First-principles data

crystal & space group & system & theory & ρλ along the c-axis [10⁻¹⁶ Ω m²] \\
\hline
Al2Ni3Ta & P4/mmm & - & PBEsol & 11.74 \\
In2Sr3Zn & P4/mmm & at the lattice parameters of Sr3MgIn2 & r2SCAN & 15.17 \\